Ti₂CN in #166, Y in dilute solid solution by DFT-r2SCAN -> Y solution energy E_sol 0.25 eV, E_sol(Y) at the solubility limit 2.28 eV, volume change per Y solute atom 10.3 Å3